Crystal; Case; Theory; Remark; Result
aluminum at the [11̄0] tilt Σ11 (113) symmetric coincidence-site-lattice grain boundary in FCC Ir; 0.86 nm² per solute atom; r2SCAN; not checked against measurements; free-surface segregation energy from a substitutional site in bulk Ir (negative if bound) (solute left where the cleavage finds it) -0.47 eV
F at the coincidence interface of Ir(111) with TiN(001); one solute atom per 1.02 nm², matched at 16:11 surface cells, rotated by 4.3°, TiN strained by 3.6% and 0.3%; r2SCAN; "not checked against measurements; an idealized interface, with no sites tried inside the TiN"; free-surface segregation energy from a substitutional site in bulk Ir (negative if bound) (solute on the Ir fracture surface) -4.34 eV